At the r2SCAN level, MgAl2Zr7N11 (space group Cm) shows a formation energy from the elements of -1.71 eV atom⁻¹.